According to DFT (r2SCAN), a neutral vacant nitrogen site ($\mathrm{Va_{N}}$) (next to 3 Mo and 1 W) in trigonal WMoN$_2$ (P3m1) (36-atom cell) has a DOS within ~0.4 eV of E$_F$ of 0.638 states/eV per atom.

According to SevenNet-0 (machine-learned potential), a neutral vacant tantalum site ($\mathrm{Va_{Ta}}$) in cubic tantalum monoboride (Fm$\bar{3}$m) (32-atom cell, Ta-rich) has a formation enthalpy of 6.40 eV.

According to DFT-LDA, MnP-type palladium monosilicide(001) surface (9.1 Å film) has a specific surface energy of 1.91 J/m2.

According to DFT (r2SCAN), monoclinic Ru$_2$PS$_2$Br (P2$_1$) (remark: doubtful) has a DOS within ~0.4 eV of E$_F$ of 0.180 states/eV per atom.